Zr3In (Pm-3m), (110) surface | r²SCAN | surface formation energy: 1.86 J/m²